{"compound": "cubic ordered Ba0.75Sr0.25S", "space_group": "#221", "system": "Rb dopant on a Sr site, 1 of 4 replaced", "method": "PW91", "computed widest gap near the Fermi level [eV]": 2.332, "computed gap between filled and empty levels [eV]": 0.000}